SiP, Ge<sub>Si</sub> in a sheet, 1 out of 32 / DFT (r2SCAN) / calculated width of the largest electronic gap close to E<sub>F</sub> 1.644 eV / calculated HOMO-LUMO energy gap ΔE<sub>HL</sub> 1.644 eV
(110) ordered PdIn<sub>0.5</sub>Al<sub>0.5</sub> surface [P4/mmm], thickness t = 17.3 Å / hybrid DFT (HSE06) / DOS within ~0.2 eV of E<sub>F</sub> 0.270 states/eV per atom
(110) ordered Ta<sub>0.5</sub>Nb<sub>0.5</sub>W surface [Fm-3m], thickness t = 11.3 Å / HISS / calculated bandgap energy 0.00 eV
MnFe<sub>2</sub>Co<sub>2</sub> [C2/m] / PBEsol+DMFT / largest local d moment surviving at long times in the paramagnet 0.754 Bohr magnetons / largest instantaneous d-electron local moment 2.129 Bohr magnetons / effective mass enhancement 1.900